monolayer InSe/WSi₂(110) by r²SCAN+rVV10 (remark: the sheet didn't stay whole) => change of vacuum level on adding the sheet 0.293 eV